r²SCAN predicts that NbRh2Pd (space group R-3m) (remark: the crystal is unstable) has a negative of the reaction energy (−ΔEr) with solid S of 1.55 eV per S atom. r²SCAN gives hexagonal dinickel phosphide (remark: the crystal is unstable) a negative of the reaction energy (−ΔEr) with solid S of 0.51 eV per S atom. r²SCAN gives monoclinic Fe₂AsSe₃ (space group Pm, #6) (remark: the crystal is unstable) a negative of the reaction energy (−ΔEr) with solid S of 1.50 eV per S atom. r²SCAN gives orthorhombic Fe₂Pt₅Al (space group Cmmm, #65) (remark: the crystal is unstable) a negative of the reaction energy (−ΔEr) with solid S of 0.94 eV per S atom. GGA-PBEsol predicts that hexagonal Pd2Ge (space group P-62m) (species: S, start: crystal) has a negative of the reaction energy (−ΔEr) with solid S of 0.36 eV per S atom and a first-step sulfur uptake by weight of starting material of 22.5 %.